DFT results

At the Boltzmann equation in PET-MAD, on a structure that the potential relaxed and DFT didn't level, YAg2BiSe4 (R-3m) (temperature: 200) shows a share of the lattice thermal conductivity that is tunnelling between modes at 200 K by the Boltzmann equation in a learned potential of 35 %, a share of the heat-carrying phonons' scattering that is by four-phonon collisions at 200 K by the Boltzmann equation in a learned potential of 17 % and a free path beyond which half of the heat is carried at 200 K by the Boltzmann equation in a learned potential of 2.2 nm.